DFT results

NbRuO4 (110) surface (#109), 9.6-Å-thick slab / hybrid DFT (HSE06) (remark: doubtful) / computed energy gap 1.02 eV
Ga4Mg2Ca3 (#12) / DFT (r2SCAN) / cell volume per atom 24.0 Å3/atom
In2Cs4SeCl9 (#8), two widely spaced dopants / DFT (r2SCAN) / net spin magnetic moment per cell 2 Bohr magnetons / largest single-site spin moment (m_max) 0.636 Bohr magnetons
Cu2RuSc8 (#12) / hybrid DFT (HSE06) / electronic DOS in a window of about ±0.4 eV centered on the Fermi energy 0.446 states/eV per atom